[HSE06] HfNb3Ag4Ge8 (I4mm, tetragonal): average DOS within approximately ±0.4 eV of the Fermi level = 0.242 states/eV per atom